Simulation summary

[r2SCAN on r2SCAN+rVV10 geometries] (10-10)-oriented AlN whose outermost Al atoms each carry one OH and whose outermost N atoms each carry one H, Cl atom (bonded to Hf; one of 4 alike) of intact adsorbed HfCl4, coverage 1.08 per nm² (remark: the surface is metastable, as it has a lower form): Bader charge of Cl (ground state) = -0.62 e, Bader charge of Cl (with the core hole, counting its charge) = 0.10 e, adsorbate's gain of Bader electrons with the core hole (which overstates the charge transfer) = 0.13, range of the initial-state Cl 2p3/2 shifts over the like atoms (highest less lowest) = 0.16 eV
[r2SCAN on r2SCAN+rVV10 geometries] α-cristobalite SiO2(101) with 4.9 Q³ silanols/nm², Cl atom (in Cl4Mo; bonded to Mo; one of 2 alike) of the adsorbed product of the step O-H* + MoCl5 → O-MoCl4* + HCl, coverage 0.61 per nm² (remark: the product may have lower forms): Bader charge of Cl (ground state) = -0.41 e, Bader charge of Cl (with the core hole, counting its charge) = 0.14 e, adsorbate's gain of Bader electrons with the core hole (which overstates the charge transfer) = 0.19